When the reaction Hf* + Cl* + H2(g) → HfH* + HCl(g) at a top Hf atom (originally bonded to 4 O and 3 Cl) on chlorinated monoclinic HfO2(-111), with 9.2 Cl per nm² (1.31 nm² cell) is calculated with rev-vdW-DF2//r2SCAN+rVV10 (remark: not checked against measurements; includes the strain of a crowded layer; may include a rearrangement of the surface), the ligand uptake energy (negative = exothermic) is 0.64 eV.
We ran HSE06-D3(BJ)//r2SCAN+rVV10 on the reaction Zn* + F* + Hacac(g) → Zn(acac)* + HF(g) at a top Zn atom (originally bonded to 5 F) on ZnF₂(110) surface (lateral cell area of 1.65 nm²) (remark: not checked against measurements) and found that its ligand uptake energy (negative = exothermic) is -0.43 eV.